DFT-PBEsol predicts that Ti3MoAl8 [Imm2, #44] has an electronic density of states near the Fermi level (within about 0.4 eV) of 0.564 states/eV per atom.
rSCAN gives the (11-20) surface of Al2NP [R3m] (8.6 Å film) a VBM depth below vacuum of 5.22 eV.